Task: estimate the r2SCAN+D3(BJ) result for a 2D sheet of Ca2HgBr6 (C2/m, monoclinic) (2 ML).
Answer: theoretical Eg (direct) 2.617 eV

Q: What does PBEsol+D3 give for chalcopyrite CuGaSe2 (I-42d, tetragonal)?
A: The theoretical Eg (direct) is 0.339 eV.
Experiment gives it a band gap of 1.65 eV (chalcopyrite, direct).